Calculated properties

* amorphous Si$_{36}$N$_{22}$C$_{28}$H$_{54}$ (SiCN:H, [H] = 39 at.%), reaction Si-N + HCl → Si-Cl + H-N of one molecule with one Si-N bond, at one 1.77 Å bond picked for a low transition state, with the attacked Si bonded to 1 H, 1 N and 2 C, and the leaving N to 1 H and 2 Si at angles of 114° and 121° to the bond, in the product: r²SCAN+rVV10 (remark: the glass is a bond-switching model) distance from the attacked Si to the leaving N 4.09 Å, distance from the attacked Si to the molecule's Cl 2.12 Å, distance from the molecule's Cl to the transferred H 2.81 Å, distance from the leaving N to the transferred H 1.02 Å